Simulation summary

| Formula | Space group | Functional | Mean atomic volume [Å³/atom] |
|---|---|---|---|
| triclinic Ca10AlTi8TaSi10O50 | P-1, no. 2 | r2SCAN | 11.5 |